First-principles data

1. perovskite SrHfO3 with 1 Ce for Hf in 8 formula units, stress-free, space group P-1, pseudocubic axes a ≤ b ≤ c: DFT-PBEsol (remark: the same calculation in r2SCAN+rVV10 missed its lab check) soft-mode frequency along the a axis 116 cm^-1, frequency of the soft mode polarized along b 208 cm^-1, soft-mode frequency (E ∥ c) 135 cm^-1, Δε_soft/ε_ion along a 0.10, relative contribution of the soft mode to the lattice dielectric constant along b 0.12, ratio of the soft-mode dielectric strength to the ionic permittivity along c 0.14
2. CaTiO₃–CaZrO₃ perovskite superlattice with (110) orientation, 1 and 1 cation planes in turn, stress-free, space group P21/c, pseudocubic axes a ≤ b: DFT-PBEsol (remark: the same calculation in r2SCAN+rVV10 missed its lab check) soft-mode frequency along the a axis 225 cm^-1, frequency of the soft mode polarized along b 196 cm^-1, soft-mode frequency (E ∥ c) 125 cm^-1, Δε_soft/ε_ion along a 0.48, relative contribution of the soft mode to the lattice dielectric constant along b 0.50, ratio of the soft-mode dielectric strength to the ionic permittivity along c 0.20
3. anatase TiO2 with 1 Sc for Ti and 1 Cl for O in 16 formula units, lowest arrangement found, stress-free, space group Pm, the ideal anatase cell's axes a ≤ b: DFT-PBEsol (remark: the same calculation in r2SCAN+rVV10 missed its lab check; the cell is polar, so this may be a frozen ferroelectric's response) soft-mode frequency along the a axis 59 cm^-1, frequency of the soft mode polarized along b 60 cm^-1, soft-mode frequency (E ∥ c) 309 cm^-1, Δε_soft/ε_ion along a 0.17, relative contribution of the soft mode to the lattice dielectric constant along b 0.16, ratio of the soft-mode dielectric strength to the ionic permittivity along c 0.12
4. bismuth- and tantalum-doped TiO₂ anatase (1 Bi and 1 Ta in place of titanium in 16 formula units), lowest arrangement found, stress-free, space group P1, the ideal anatase cell's axes a ≤ b: DFT-PBEsol (remark: the same calculation in r2SCAN+rVV10 missed its lab check; the cell is polar, so this may be a frozen ferroelectric's response) soft-mode frequency along the a axis 246 cm^-1, frequency of the soft mode polarized along b 222 cm^-1, soft-mode frequency (E ∥ c) 289 cm^-1, Δε_soft/ε_ion along a 0.14, relative contribution of the soft mode to the lattice dielectric constant along b 0.19, ratio of the soft-mode dielectric strength to the ionic permittivity along c 0.18
5. superlattice of alternating rutile TiO₂ and SnO₂ layers in the (100) orientation, 7 and 1 cation planes in turn, stress-free, space group P2/m, the ideal rutile cell's axes: DFT (LDA) (remark: the same calculation in r2SCAN+rVV10 missed its lab check; the rutile cell can't hold a distortion that may lower it; functionals disagree on whether it's polar; undoped rutile TiO2 comes out much too soft) soft-mode frequency along the a axis 197 cm^-1, frequency of the soft mode polarized along b 146 cm^-1, soft-mode frequency (E ∥ c) 56 cm^-1, Δε_soft/ε_ion along a 0.72, relative contribution of the soft mode to the lattice dielectric constant along b 0.90, ratio of the soft-mode dielectric strength to the ionic permittivity along c 0.24
6. Ruddlesden-Popper phase Ba₅Sn₄O₁₃, stress-free, space group I4/mmm, the ideal Ruddlesden-Popper cell's axes a ≤ b: DFT-PBEsol (remark: the same calculation in r2SCAN+rVV10 missed its lab check; its symmetry isn't settled) soft-mode frequency along the a axis 120 cm^-1, frequency of the soft mode polarized along b 120 cm^-1, soft-mode frequency (E ∥ c) 131 cm^-1, Δε_soft/ε_ion along a 0.44, relative contribution of the soft mode to the lattice dielectric constant along b 0.44, ratio of the soft-mode dielectric strength to the ionic permittivity along c 0.39
7. zinc- and antimony-doped TiO₂ anatase (2 Zn and 4 Sb in place of titanium in 12 formula units), lowest arrangement found, stress-free, space group Cc, the ideal anatase cell's axes a ≤ b: DFT (LDA) (remark: the same calculation in r2SCAN+rVV10 missed its lab check) soft-mode frequency along the a axis 258 cm^-1, frequency of the soft mode polarized along b 100 cm^-1, soft-mode frequency (E ∥ c) 373 cm^-1, Δε_soft/ε_ion along a 0.28, relative contribution of the soft mode to the lattice dielectric constant along b 0.13, ratio of the soft-mode dielectric strength to the ionic permittivity along c 0.12
8. perovskite CaTiO3 with 1 Mg for Ti and 2 Nb for Ti in 8 formula units, lowest arrangement found, stress-free, space group P1, pseudocubic axes a ≤ b ≤ c: DFT (LDA) (remark: the same calculation in r2SCAN+rVV10 missed its lab check; the cell is polar, so this may be a frozen ferroelectric's response) soft-mode frequency along the a axis 62 cm^-1, frequency of the soft mode polarized along b 62 cm^-1, soft-mode frequency (E ∥ c) 83 cm^-1, Δε_soft/ε_ion along a 0.28, relative contribution of the soft mode to the lattice dielectric constant along b 0.33, ratio of the soft-mode dielectric strength to the ionic permittivity along c 0.10
9. Ruddlesden-Popper phase Sr₄Hf₃O₁₀, (001) film at -2% biaxial strain, space group P21/c, the ideal Ruddlesden-Popper cell's axes a ≤ b: DFT (LDA) (remark: the same calculation in r2SCAN+rVV10 missed its lab check; the Ruddlesden-Popper cell can't hold tilts that may lower it; r2SCAN+rVV10 missed a lab check of how strain shifts anatase's soft mode) soft-mode frequency along the a axis 106 cm^-1, frequency of the soft mode polarized along b 106 cm^-1, soft-mode frequency (E ∥ c) 250 cm^-1, Δε_soft/ε_ion along a 0.15, relative contribution of the soft mode to the lattice dielectric constant along b 0.15, ratio of the soft-mode dielectric strength to the ionic permittivity along c 0.45
10. (Y, F) co-substituted perovskite SrZrO₃ (1 Y on Zr sites and 1 F on O sites per 8 formula units), lowest arrangement found, stress-free, space group P1, pseudocubic axes a ≤ b ≤ c: r2SCAN+rVV10 (remark: this method missed its lab check; the cell is polar, so this may be a frozen ferroelectric's response) soft-mode frequency along the a axis 206 cm^-1, frequency of the soft mode polarized along b 216 cm^-1, soft-mode frequency (E ∥ c) 211 cm^-1, Δε_soft/ε_ion along a 0.21, relative contribution of the soft mode to the lattice dielectric constant along b 0.18, ratio of the soft-mode dielectric strength to the ionic permittivity along c 0.19
11. perovskite polymorph of LaLuO₃, (110) film at 0% biaxial strain, space group P-1, pseudocubic axes a ≤ b: r2SCAN+rVV10 (remark: this method missed its lab check; r2SCAN+rVV10 missed a lab check of how strain shifts anatase's soft mode) soft-mode frequency along the a axis 128 cm^-1, frequency of the soft mode polarized along b 90 cm^-1, soft-mode frequency (E ∥ c) 128 cm^-1, Δε_soft/ε_ion along a 0.20, relative contribution of the soft mode to the lattice dielectric constant along b 0.41, ratio of the soft-mode dielectric strength to the ionic permittivity along c 0.19
12. rock-salt MgO with 1 B in place of Mg and 1 N in place of O in a 16 f.u. cell, lowest arrangement found, stress-free, space group Cm, pseudocubic axes a ≤ b ≤ c: DFT (LDA) (remark: the same calculation in r2SCAN+rVV10 missed its lab check) soft-mode frequency along the a axis 416 cm^-1, frequency of the soft mode polarized along b 442 cm^-1, soft-mode frequency (E ∥ c) 442 cm^-1, Δε_soft/ε_ion along a 0.11, relative contribution of the soft mode to the lattice dielectric constant along b 0.11, ratio of the soft-mode dielectric strength to the ionic permittivity along c 0.11
13. perovskite NaTaO3, (110) film at 0% biaxial strain, space group P-1, pseudocubic axes a ≤ b: DFT (LDA) (remark: the same calculation in r2SCAN+rVV10 missed its lab check; r2SCAN+rVV10 missed a lab check of how strain shifts anatase's soft mode; the soft mode is very sensitive to the pseudopotentials) soft-mode frequency along the a axis 97 cm^-1, frequency of the soft mode polarized along b 111 cm^-1, soft-mode frequency (E ∥ c) 97 cm^-1, Δε_soft/ε_ion along a 0.30, relative contribution of the soft mode to the lattice dielectric constant along b 0.79, ratio of the soft-mode dielectric strength to the ionic permittivity along c 0.54
14. perovskite BaZrO₃ with 1 Bi and 1 Li both substituting for Ba per 8 formula units, lowest arrangement found, stress-free, space group P4mm, pseudocubic axes a ≤ b ≤ c: DFT (LDA) (remark: the same calculation in r2SCAN+rVV10 missed its lab check; the cell is polar, so this may be a frozen ferroelectric's response) soft-mode frequency along the a axis 112 cm^-1, frequency of the soft mode polarized along b 112 cm^-1, soft-mode frequency (E ∥ c) 78 cm^-1, Δε_soft/ε_ion along a 0.17, relative contribution of the soft mode to the lattice dielectric constant along b 0.17, ratio of the soft-mode dielectric strength to the ionic permittivity along c 0.14
15. perovskite BaTiO₃ with 1 substitutional W_Ti and 1 V_Ba in 8 formula units, lowest arrangement found, stress-free, space group R3m, pseudocubic axes a ≤ b ≤ c: DFT (LDA) (remark: the same calculation in r2SCAN+rVV10 missed its lab check; the cell is polar, so this may be a frozen ferroelectric's response) soft-mode frequency along the a axis 141 cm^-1, frequency of the soft mode polarized along b 141 cm^-1, soft-mode frequency (E ∥ c) 141 cm^-1, Δε_soft/ε_ion along a 0.32, relative contribution of the soft mode to the lattice dielectric constant along b 0.32, ratio of the soft-mode dielectric strength to the ionic permittivity along c 0.32
16. perovskite BaZrO3 with 1 Zn for Zr and 2 Nb for Zr in 8 formula units, lowest arrangement found, stress-free, space group P4/m, pseudocubic axes a ≤ b ≤ c: DFT-PBEsol (remark: the same calculation in r2SCAN+rVV10 missed its lab check) soft-mode frequency along the a axis 104 cm^-1, frequency of the soft mode polarized along b 71 cm^-1, soft-mode frequency (E ∥ c) 71 cm^-1, Δε_soft/ε_ion along a 0.50, relative contribution of the soft mode to the lattice dielectric constant along b 0.28, ratio of the soft-mode dielectric strength to the ionic permittivity along c 0.28
17. perovskite SrZrO₃ with 2 K on the Sr site and 1 O vacancy in 8 formula units, lowest arrangement found, stress-free, space group Pm, pseudocubic axes a ≤ b ≤ c: r2SCAN+rVV10 (remark: this method missed its lab check; the cell is polar, so this may be a frozen ferroelectric's response) soft-mode frequency along the a axis 77 cm^-1, frequency of the soft mode polarized along b 86 cm^-1, soft-mode frequency (E ∥ c) 104 cm^-1, Δε_soft/ε_ion along a 0.12, relative contribution of the soft mode to the lattice dielectric constant along b 0.16, ratio of the soft-mode dielectric strength to the ionic permittivity along c 0.10
18. rutile TiO₂ with 2 Ti replaced by Sc and 1 oxygen vacancy in a supercell of 16 formula units, lowest arrangement found, stress-free, space group P1, the ideal rutile cell's axes a ≤ b: DFT (LDA) (remark: the same calculation in r2SCAN+rVV10 missed its lab check; the rutile cell can't hold a distortion that may lower it; the cell is polar, so this may be a frozen ferroelectric's response; undoped rutile TiO2 comes out much too soft) soft-mode frequency along the a axis 206 cm^-1, Δε_soft/ε_ion along a 0.28
19. (Na, Ta) co-substituted perovskite SrTiO₃ (2 Na on Sr sites and 2 Ta on Ti sites per 8 formula units), one quasi-random cell, stress-free, space group Cm, pseudocubic axes a ≤ b ≤ c: DFT (LDA) (remark: the same calculation in r2SCAN+rVV10 missed its lab check; the cell is polar, so this may be a frozen ferroelectric's response; omits the quantum motion that keeps real SrTiO3 non-polar) soft-mode frequency along the a axis 87 cm^-1, frequency of the soft mode polarized along b 83 cm^-1, soft-mode frequency (E ∥ c) 83 cm^-1, Δε_soft/ε_ion along a 0.21, relative contribution of the soft mode to the lattice dielectric constant along b 0.16, ratio of the soft-mode dielectric strength to the ionic permittivity along c 0.16
20. anatase TiO2 with 1 In for Ti and 1 P for Ti in 16 formula units, lowest arrangement found, stress-free, space group Pm, the ideal anatase cell's axes a ≤ b: DFT-PBEsol (remark: the same calculation in r2SCAN+rVV10 missed its lab check; the cell is polar, so this may be a frozen ferroelectric's response) soft-mode frequency along the a axis 53 cm^-1, frequency of the soft mode polarized along b 135 cm^-1, soft-mode frequency (E ∥ c) 297 cm^-1, Δε_soft/ε_ion along a 0.42, relative contribution of the soft mode to the lattice dielectric constant along b 0.11, ratio of the soft-mode dielectric strength to the ionic permittivity along c 0.13
21. perovskite BaZrO₃ with 1 Mg and 2 Ta both substituting for Zr per 8 formula units, lowest arrangement found, stress-free, space group P4/mmm, pseudocubic axes a ≤ b ≤ c: r2SCAN+rVV10 (remark: this method missed its lab check; its symmetry isn't settled) soft-mode frequency along the a axis 113 cm^-1, frequency of the soft mode polarized along b 108 cm^-1, soft-mode frequency (E ∥ c) 108 cm^-1, Δε_soft/ε_ion along a 0.28, relative contribution of the soft mode to the lattice dielectric constant along b 0.17, ratio of the soft-mode dielectric strength to the ionic permittivity along c 0.17
22. perovskite BaZrO3 with 1 W for Zr and 1 Ba vacancy in 8 formula units, lowest arrangement found, stress-free, space group R3m, pseudocubic axes a ≤ b ≤ c: DFT (LDA) (remark: the same calculation in r2SCAN+rVV10 missed its lab check) soft-mode frequency along the a axis 112 cm^-1, frequency of the soft mode polarized along b 112 cm^-1, soft-mode frequency (E ∥ c) 112 cm^-1, Δε_soft/ε_ion along a 0.12, relative contribution of the soft mode to the lattice dielectric constant along b 0.12, ratio of the soft-mode dielectric strength to the ionic permittivity along c 0.12
23. anatase cell of 12 TiO₂ units with 4 of its Ti sites occupied by P and 1 left vacant, lowest arrangement found, stress-free, space group P1, the ideal anatase cell's axes a ≤ b: DFT-PBEsol (remark: the same calculation in r2SCAN+rVV10 missed its lab check; the anatase cell is partly reconstructed) soft-mode frequency along the a axis 308 cm^-1, frequency of the soft mode polarized along b 299 cm^-1, soft-mode frequency (E ∥ c) 337 cm^-1, Δε_soft/ε_ion along a 0.09, relative contribution of the soft mode to the lattice dielectric constant along b 0.09, ratio of the soft-mode dielectric strength to the ionic permittivity along c 0.10
24. perovskite KNbO3, (111) film at +2% biaxial strain, space group Cm, pseudocubic axes a ≤ b ≤ c: r2SCAN+rVV10 (remark: this method missed its lab check; r2SCAN+rVV10 missed a lab check of how strain shifts anatase's soft mode) soft-mode frequency along the a axis 254 cm^-1, frequency of the soft mode polarized along b 242 cm^-1, soft-mode frequency (E ∥ c) 242 cm^-1, Δε_soft/ε_ion along a 0.74, relative contribution of the soft mode to the lattice dielectric constant along b 0.51, ratio of the soft-mode dielectric strength to the ionic permittivity along c 0.51